Calculated properties

Crystal, Symmetry, Theory, E_form [eV atom⁻¹]
BaScZn, P4/mmm, GGA-PBEsol, 0.0
BaSrInGaAl2, Imm2, HSE, -0.4
Ti2CoH2, I4/mmm, r²SCAN, -0.4
BaAu2SiTe3Se, Cm, GGA-PBEsol, -0.5